DFT results

Compound & Space group & System & Method & Remark & Result \\
\hline
Zr$_{2}$RuGa$_{3}$ & P6$_{3}$/mmc & neutral ruthenium monovacancy, supercell size: 36 atoms, reference: pure elements & DFT (r2SCAN) & - & E$_{form}$ 2.51 eV \\
Mg$_{9}$Si$_{5}$ & P6$_{3}$/m & lithium substitutional on magnesium (4-fold site), on 1 of 18 sublattice sites & DFT (r2SCAN) & - & substitution energy E$_{sub}$ 0.00 eV \\
Hf$_{2}$InN & P6$_{3}$/mmc & - & mTASK & - & average DOS within approximately ±0.4 eV of the Fermi level 0.303 states/eV per atom \\
Sn$_{4}$S$_{7}$O & R3 & - & DFT-PBEsol & doubtful: the cell and its end members may not have kept one structure & E$_{mix}$ (ref. SnO$_{2}$ and SnS$_{2}$, both Pa$\bar{3}$) 73.38 meV atom⁻¹ \\
(10$\bar{1}$0) ScAl$_{5}$N$_{6}$ surface & P31m & 4.8 Å thick & DFT-PBEsol & - & computed electronic band gap 2.20 eV \\
Ti$_{6}$Al$_{2}$P & P$\bar{6}$2m & neutral titanium monovacancy (14-fold site), supercell size: 54 atoms, reference: pure elements & DFT-PBEsol & - & E$_{form}$ 2.90 eV \\
IrCu & Fddd & - & DFT (LDA) & - & average DOS within approximately ±0.4 eV of the Fermi level 0.959 states/eV per atom \\
Ca$_{2}$LaIn$_{9}$ & P4/mmm & scandium substitutional on calcium, on 1 of 4 sublattice sites & hybrid DFT (HSE06) & - & average DOS within approximately ±0.4 eV of the Fermi level 0.426 states/eV per atom \\
In$_{2}$S$_{2}$Se & - & 2D form & hybrid DFT (HSE06) & - & computed largest gap near E$_{F}$ 1.386 eV; computed E$_{gap}$ (HOMO-LUMO) 1.386 eV \\
Sr2TiTaO6 & Fm-3m & neutral Sr-on-Ti antisite, 40-atom cell, from the pure elements & SevenNet-l3i5 (machine-learned potential) & - & E$_{form}$ 4.63 eV \\
(11$\bar{2}$0) ScPo surface & P6$_{3}$/mmc & 6.0 Å thick & DFT (r2SCAN) & - & average DOS within approximately ±0.2 eV of the Fermi level 0.811 states/eV per atom \\
NiSe2 & - & neutral Ni-on-Se antisite in a sheet, 36-atom cell, Se-rich & hybrid DFT (HSE06) & - & E$_{form}$ 2.45 eV \\
Sb$_{6}$S$_{2}$Te$_{7}$ & C2/m & iodine substitutional on tellurium (site 2 of 4), on 1 of 21 sublattice sites & DFT-PBEsol & - & substitution energy E$_{sub}$ -0.11 eV \\
Ir3Fe2Ni2 & Cmcm & - & PET-OMat-S (machine-learned potential) & - & E$_{f}$ -0.02 eV/atom \\
ZnSnSbBi & - & (11-20) film, about 9 Å thick (on the ordered crystal's own axes), with As for the outermost Bi & BEEF-vdW & - & ionization energy 4.78 eV \\
(100) ErAgTe$_{2}$ surface & P$\bar{4}$2$_{1}$m & 3.5 Å thick & PBEsol+U+SOC & - & net magnetization 0.62 μB/atom \\